Simulation summary

gaseous BF3(NCMe) (name: (acetonitrile)trifluoroboron) was studied in ωB97X-D3(BJ), where its centre-to-ligand B–F distance equals 1.354 angstrom, its B–N interatomic distance equals 1.831 angstrom, its bond angle ∠(F–B–F) equals 116 ° and its F–B–N valence angle equals 101 °.

Within ωB97X-D3(BJ), the TS for the homogeneous vapor-phase exchange of ligands that converts MoF$_5$ and BH$_3$ into MoHF$_4$ and BH$_2$F (doublet path, step 2 of 2) is found to have a separation of the boron and fluorine atoms between which the reaction forms a bond of 1.35 angstrom and a bond order (Mayer) of the B–F bond formed on going from reactants to products of 1.02.

gaseous BF3(PH3) was studied in PBE0-D3(BJ), where its central-atom-to-ligand B-F distance equals 1.318 angstrom, its central-atom-to-ligand B-P distance equals 2.893 angstrom, its q$_{IAO}$ of the central B equals 1.00 e and its q$_{Bader}$(B), central atom equals 2.47 e.

Within B3LYP-D4/C-PCM, the first transition state in the aqueous cleavage of the B-F bond of [B(OH)2F-F]⁻ by OH⁻ (3 further explicit waters, etchant at 1 mol/L, dissociative path; at this point: B-F breaks) (remark: continuum solvation is poor at so high a charge) is found to have a B–F(leaving group) distance of 1.970 angstrom and a magnitude of the imaginary wavenumber of 256 cm⁻¹.

gaseous BF3(NMe3) was studied in PBE0-D3(BJ), where its central-atom-to-ligand B-F distance equals 1.374 angstrom, its central-atom-to-ligand B-N distance equals 1.667 angstrom, its q$_{IAO}$ of the central B equals 0.86 e and its q$_{Bader}$(B), central atom equals 2.44 e.